Task: estimate the r2SCAN result for ordered InSb0.75P0.25 [No. 215].
Answer: E_f -0.2 eV/atom